DFT results

r2SCAN+U gives VAlO4 in No. 63 a theoretical electronic band gap of 3.57 eV.
In experiments on Ga0.5In0.5As (alloy, F-43m), the band gap is 0.72 eV (polycrystal, 300 K, direct, n = 5e16 to 2.5e18 cm-3, photoconductivity). HSE06 gives GaInAs2 in No. 115 a theoretical smallest direct band-gap energy Eg,dir of 0.74 eV.
r2SCAN gives TiHfC2 in No. 123 a shear modulus G of 190 GPa and an E-modulus of 454 GPa.
r2SCAN gives Ti5Si5Se4S in No. 85 a mass per unit volume of 4.95 g/cm^3, an energy above the convex hull of competing phases of 24 meV/atom, an E_coh per atom of 4.95 eV atom⁻¹ and a total DOS at the Fermi energy of 0.11 per eV per atom.